Computed values

We ran DFT (r2SCAN) on trigonal InAl3Ba2O8 (space group P3) (remark: doubtful: the cell and its end members may not have kept one structure) and found that its mixing enthalpy with respect to P6322 BaAl2O4 and P6322 BaIn2O4 is 8.812 meV/atom.